Computed values

PBEsol run on Al2AsBi [P-4m2] finished: bulk modulus B = 54 GPa